When lithium metathioborate (LiBS2) in Pna21 is calculated with DFT (r2SCAN), the net magnetic moment μ is 0.00 Bohr magnetons per atom.
When thorium germanide (ThGe) in Cmcm is calculated with DFT (r2SCAN), the net magnetic moment μ is 0.00 Bohr magnetons per atom.